LAK on r²SCAN geometries gives a Ga atom (neighbours O at 1.85, 1.89, 1.95 and 2.32 Å; nearest metal Ga at 2.89 Å; 2.04 Å from the defect) with the most spin in its sphere at an O vacancy holding one H (charge 0; as H on metal; the missing O was bonded to 3 Ga; nearest metals Ga at 1.6 Å, Ga at 2.0 Å, Ga at 2.1 Å, Ga at 3.3 Å and Ga at 3.4 Å) in non-crystalline Ga2O3 (remark: a learned potential made the glass; this form is never the stable one in HSE06) a local s spin magnetization inside the PAW sphere of 0.094 electrons, a p-orbital spin population in the atom's PAW sphere of 0.084 electrons and a d contribution to the atomic spin moment inside the PAW sphere of 0.012 electrons.

LAK on r²SCAN geometries gives a Zn atom (neighbours O at 1.93, 1.95, 1.99 and 2.01 Å; nearest metal Zn at 2.86 Å; 4.47 Å from the defect) at an O vacancy holding two H (charge +1; as two H on metals; the missing O was bonded to 2 Ga and 1 Zn; nearest metals Zn at 1.8 Å, Ga at 1.9 Å, Ga at 2.2 Å, Ga at 3.0 Å and Ga at 3.3 Å) in amorphous gallium zinc oxide with an atomic Ga:Zn ratio of 2:1 (remark: a learned potential made the glass; the structure isn't a minimum in HSE06; this form is never the stable one in HSE06) a local s spin magnetization inside the PAW sphere of -0.001 electrons, a p-orbital spin population in the atom's PAW sphere of 0.002 electrons and a d contribution to the atomic spin moment inside the PAW sphere of 0.012 electrons.

DFT-r2SCAN gives an O atom (neighbours Zn at 1.96 Å (which has 4 O), Zn at 2.04 Å (4 O), Zn at 2.06 Å (4 O), In at 2.11 Å (4 O); 3.11 Å from the defect) at an O vacancy (charge +1; the missing O was bonded to 2 In and 2 Zn; nearest metals Zn at 2.0 Å, In at 2.3 Å, Zn at 2.5 Å, In at 2.9 Å and Zn at 3.3 Å) in amorphous In-Zn oxide (In:Zn = 1:5) (remark: a learned potential made the glass; it may ionize in a larger cell; this form is never the stable one in HSE06) a local s spin magnetization inside the PAW sphere of 0.007 electrons and a p-orbital spin population in the atom's PAW sphere of 0.044 electrons.

HSE06 on r²SCAN geometries gives an In atom (neighbours O at 2.11, 2.12, 2.13, 2.16 and 2.21 Å; nearest metal Zn at 3.06 Å; 3.95 Å from the defect) at an O vacancy (charge +1; the missing O was bonded to 1 In and 2 Zn; nearest metals Zn at 1.7 Å, Zn at 2.2 Å, In at 2.2 Å, Zn at 2.8 Å and In at 3.2 Å) in amorphous multicomponent oxide with In, Ga and Zn cations in a mole ratio of 1:1:2 (remark: a learned potential made the glass; it may ionize in a larger cell; this form is never the stable one in HSE06) a local s spin magnetization inside the PAW sphere of 0.004 electrons, a p-orbital spin population in the atom's PAW sphere of 0.000 electrons and a d contribution to the atomic spin moment inside the PAW sphere of 0.000 electrons.

DFT-r2SCAN gives a Zn atom (neighbours O at 1.83 and 2.09 Å; H at 1.63 Å; nearest metal In at 2.76 Å; 1.63 Å from the defect) at an O vacancy holding one H (charge 0; as H on metal; the missing O was bonded to 2 In and 1 Zn; nearest metals Zn at 1.7 Å, In at 2.3 Å, In at 2.4 Å, Ga at 3.2 Å and Ga at 3.7 Å) in low-density a-InGaZnO4 model with ρ = 4.75 g·cm⁻³ (remark: a learned potential made the glass; this form is never the stable one in HSE06) a local s spin magnetization inside the PAW sphere of 0.000 electrons, a p-orbital spin population in the atom's PAW sphere of 0.022 electrons and a d contribution to the atomic spin moment inside the PAW sphere of 0.011 electrons.

DFT-r2SCAN gives a Ga atom (neighbours O at 1.85, 1.86, 1.86 and 1.87 Å; nearest metal Ga at 3.11 Å; 1.67 Å from the defect) at an O vacancy (charge +1; the missing O was bonded to 2 Ga and 1 Zn; nearest metals Ga at 1.7 Å, Ga at 2.5 Å, Zn at 2.8 Å, Ga at 3.4 Å and Ga at 3.6 Å) in amorphous Ga-Zn oxide (Ga:Zn = 5:1) (remark: a learned potential made the glass; it may ionize in a larger cell; this form is never the stable one in HSE06) a local s spin magnetization inside the PAW sphere of 0.013 electrons, a p-orbital spin population in the atom's PAW sphere of 0.008 electrons and a d contribution to the atomic spin moment inside the PAW sphere of 0.000 electrons.

LAK on r²SCAN geometries gives an O atom (neighbours Ga at 1.86 Å (which has 4 O), In at 2.12 Å (3 O), In at 2.17 Å (6 O); 3.28 Å from the defect) at an O vacancy (charge +1; the missing O was bonded to 1 In and 2 Ga; nearest metals In at 1.6 Å, Ga at 2.6 Å, Ga at 3.1 Å, Zn at 3.3 Å and Ga at 3.4 Å) in amorphous multicomponent oxide with In, Ga and Zn cations in a mole ratio of 1:4:1 (remark: a learned potential made the glass; this form is never the stable one in HSE06) a local s spin magnetization inside the PAW sphere of 0.006 electrons and a p-orbital spin population in the atom's PAW sphere of 0.049 electrons.

HSE06 on r²SCAN geometries gives an In atom (neighbours O at 2.03, 2.03, 2.07 and 2.29 Å; nearest metal Ga at 3.23 Å; 2.6 Å from the defect) at an O vacancy (charge +1; the missing O was bonded to 2 In and 1 Ga; nearest metals Ga at 1.9 Å, In at 2.2 Å, In at 2.6 Å, In at 3.5 Å and In at 3.7 Å) in amorphous multicomponent oxide with In, Ga and Zn cations in a mole ratio of 3:1:1 (remark: a learned potential made the glass; it may ionize in a larger cell; this form is never the stable one in HSE06) a local s spin magnetization inside the PAW sphere of 0.008 electrons, a p-orbital spin population in the atom's PAW sphere of 0.001 electrons and a d contribution to the atomic spin moment inside the PAW sphere of 0.000 electrons.

HSE06 on r²SCAN geometries predicts that an In atom (neighbours O at 2.05, 2.14, 2.18, 2.18, 2.25 and 2.51 Å; nearest metal Ga at 2.93 Å; 5.22 Å from the defect) at an O vacancy holding one H (charge 0; as H on metal; the missing O was bonded to 3 Ga; nearest metals Ga at 1.9 Å, Ga at 1.9 Å, Ga at 2.0 Å, Ga at 3.3 Å and Ga at 3.3 Å) in amorphous In-Ga-Zn oxide (In:Ga:Zn = 1:3:2) (remark: a learned potential made the glass; it may ionize in a larger cell; this form is never the stable one in HSE06) has a local s spin magnetization inside the PAW sphere of 0.010 electrons, a p-orbital spin population in the atom's PAW sphere of 0.003 electrons and a d contribution to the atomic spin moment inside the PAW sphere of 0.001 electrons.

DFT-r2SCAN gives a Zn atom (neighbours O at 1.93, 1.99 and 2.01 Å; nearest metal Zn at 2.81 Å; 2.44 Å from the defect) at an O vacancy holding one H (charge 0; as H on metal; the missing O was bonded to 5 Zn; nearest metals Zn at 2.0 Å, Zn at 2.2 Å, Zn at 2.2 Å, Zn at 2.4 Å and Zn at 2.4 Å) in amorphous Ga-Zn oxide (Ga:Zn = 1:5) (remark: a learned potential made the glass; it may ionize in a larger cell; this form is never the stable one in HSE06) a local s spin magnetization inside the PAW sphere of 0.049 electrons, a p-orbital spin population in the atom's PAW sphere of 0.040 electrons and a d contribution to the atomic spin moment inside the PAW sphere of 0.014 electrons.

LAK on r²SCAN geometries predicts that an In atom (neighbours O at 2.11, 2.16, 2.17, 2.21 and 2.46 Å; nearest metal Zn at 3.02 Å; 2.11 Å from the defect) at an O vacancy (charge +1; the missing O was bonded to 3 In and 1 Zn; nearest metals Zn at 1.9 Å, In at 2.1 Å, In at 2.2 Å, In at 2.8 Å and Zn at 3.0 Å) in amorphous multicomponent oxide with In, Ga and Zn cations in a mole ratio of 5:1:3 (remark: a learned potential made the glass; it may ionize in a larger cell; this form is never the stable one in HSE06) has a local s spin magnetization inside the PAW sphere of 0.054 electrons, a p-orbital spin population in the atom's PAW sphere of 0.035 electrons and a d contribution to the atomic spin moment inside the PAW sphere of 0.008 electrons.

LAK on r²SCAN geometries gives a Ga atom (neighbours O at 1.84, 1.84, 1.85 and 1.87 Å; nearest metal Zn at 2.95 Å; 2.94 Å from the defect) at interstitial H (charge 0; as H on metal; nearest metals Zn at 1.8 Å, Zn at 1.8 Å, Ga at 2.9 Å, Ga at 2.9 Å and Zn at 3.2 Å) in amorphous multicomponent oxide with In, Ga and Zn cations in a mole ratio of 1:3:6 (remark: a learned potential made the glass; the structure isn't a minimum in HSE06; this form is never the stable one in HSE06) a local s spin magnetization inside the PAW sphere of -0.003 electrons, a p-orbital spin population in the atom's PAW sphere of -0.004 electrons and a d contribution to the atomic spin moment inside the PAW sphere of 0.003 electrons.

DFT-r2SCAN predicts that an In atom (neighbours O at 2.03, 2.10, 2.13, 2.21 and 2.32 Å; nearest metal Zn at 2.90 Å; 2.37 Å from the defect) at an O vacancy (charge +1; the missing O was bonded to 1 In and 3 Zn; nearest metals Zn at 2.0 Å, Zn at 2.2 Å, In at 2.4 Å, Zn at 2.8 Å and Zn at 3.4 Å) in amorphous indium zinc oxide with an atomic In:Zn ratio of 1:3 (remark: a learned potential made the glass; it may ionize in a larger cell; this form is never the stable one in HSE06) has a local s spin magnetization inside the PAW sphere of 0.004 electrons, a p-orbital spin population in the atom's PAW sphere of 0.003 electrons and a d contribution to the atomic spin moment inside the PAW sphere of 0.003 electrons.

LAK on r²SCAN geometries gives a Zn atom (neighbours O at 1.95, 2.00, 2.06 and 2.23 Å; nearest metal Zn at 2.73 Å; 1.96 Å from the defect) at an O vacancy (charge +1; the missing O was bonded to 1 Ga and 2 Zn; nearest metals Zn at 1.6 Å, Zn at 2.0 Å, Ga at 2.8 Å, Ga at 3.2 Å and Ga at 3.4 Å) in amorphous Ga-Zn oxide (Ga:Zn = 1:1) (remark: a learned potential made the glass; this form is never the stable one in HSE06) a local s spin magnetization inside the PAW sphere of 0.024 electrons, a p-orbital spin population in the atom's PAW sphere of 0.031 electrons and a d contribution to the atomic spin moment inside the PAW sphere of 0.015 electrons.

DFT-r2SCAN predicts that an O atom (neighbours Ga at 1.85 Å (which has 4 O), Zn at 2.17 Å (5 O), In at 2.18 Å (5 O); H at 2.24 Å; 2.24 Å from the defect) at interstitial H (charge 0; as H on metal; nearest metals Zn at 1.8 Å, In at 2.4 Å, Ga at 2.7 Å, In at 3.0 Å and Ga at 3.1 Å) in amorphous multicomponent oxide with In, Ga and Zn cations in a mole ratio of 10:1:1 (remark: a learned potential made the glass; this form is never the stable one in HSE06) has a local s spin magnetization inside the PAW sphere of 0.006 electrons and a p-orbital spin population in the atom's PAW sphere of 0.152 electrons.

HSE06 on r²SCAN geometries predicts that an In atom (neighbours O at 2.09, 2.14, 2.20, 2.24, 2.24 and 2.34 Å; nearest metal Ga at 2.95 Å; 4.74 Å from the defect) at an O vacancy (charge +1; the missing O was bonded to 1 In, 1 Ga and 1 Zn; nearest metals Ga at 1.9 Å, Zn at 2.0 Å, In at 2.6 Å, In at 3.1 Å and Ga at 3.4 Å) in amorphous multicomponent oxide with In, Ga and Zn cations in a mole ratio of 1:2:1 (remark: a learned potential made the glass; this form is never the stable one in HSE06) has a local s spin magnetization inside the PAW sphere of 0.005 electrons, a p-orbital spin population in the atom's PAW sphere of 0.002 electrons and a d contribution to the atomic spin moment inside the PAW sphere of 0.000 electrons.